First-principles data

compound, case, theory, remark, result
α-BeO, "O vacancy (V_O), charge +2, atom: O with 4 Be at 1.55 to 1.69 Å, 2.7 Å from the defect", HSE06 ΔSCF on r2SCAN geometries, such values missed their lab check, O 1s core-level shift (CLS) referenced to the ideal bulk crystal 1.51 eV
SiO2/Si(110), O atom (bonded to 2 Si at 1.62 Å with an angle of 149°; 1.6 Å from the defect's centre; 1.8 Å into the amorphous SiO2 from the interface) at a Si dangling bond (backed by two O and one Si) (charge 0; spin moment 1 μB; 1.4 Å into the amorphous SiO2 from the interface) in a stack, r2SCAN ΔSCF on HSE06 geometries, atoms' shifts narrowly missed their lab check; one small model of the interface; the mean of any spin-split line, O 1s core-level shift with respect to the mean binding energy in the interior of a-SiO2 without the defect -0.80 eV